At the G0W0@ωB97X-D3(BJ)//ωB97X-D3(BJ) level, gaseous InCl2(iPr-amd) (name: dichloro(N,N'-diisopropylacetamidinato)indium) (remark: not checked against measurements) shows a binding energy of occupied level 20 counted down from the HOMO, degenerate levels counted once of 20.7 eV, a binding energy of occupied level 21 counted down from the HOMO, degenerate levels counted once of 22.7 eV, a binding energy of occupied level 22 counted down from the HOMO, degenerate levels counted once of 23.3 eV, a binding energy of occupied level 23 counted down from the HOMO, degenerate levels counted once of 23.8 eV, a binding energy of occupied level 24 counted down from the HOMO, degenerate levels counted once of 23.9 eV and a binding energy of occupied level 25 counted down from the HOMO, degenerate levels counted once of 24.6 eV.

At the G0W0@ωB97X-D3(BJ)//ωB97X-D3(BJ) level, gaseous Ga(dmae) (name: (2-dimethylaminoethoxo)gallium) (remark: not checked against measurements) shows a binding energy of occupied level 20 counted down from the HOMO, degenerate levels counted once of 29.7 eV.